DFT-r2SCAN predicts that the (001) facet of cubic strontium gold phosphide (SrAuP) in P2$_1$3 (13.1 Å slab) has an ionization potential (IP) of 3.7 eV.
DFT-r2SCAN predicts that Zn substituting for Ga in MgIn9Ga2 in P4/mmm (1 in 4) has a mean distance between the dopant and its 12 nearest neighbours of 3.221 Å and a relative variation of the volume per atom of -0.385 %.
DFT-r2SCAN gives Sc2NO in C2/c an a of 6.321 Å, a cell length b of 12.62 Å, a unit-cell parameter c of 5.472 Å, a D$_{calc}$ of 4.461 g cm⁻³, a nearest-neighbor distance averaged over all atoms of 2.202 Å and a conventional unit-cell parameter β of 125.1 deg.
r2SCAN+D3(BJ) gives tetradymite-type Bi$_2$Se$_2$Te an a of 4.235 Å and a unit-cell parameter c of 29.97 Å. In experiments on it, a = 4.218, c = 29.24 Å (tetradymite type).